According to vdW-DF2, a nanosheet of 2H-gallium monosulfide (3-layer stack) has a CBM effective mass of 0.18 m0.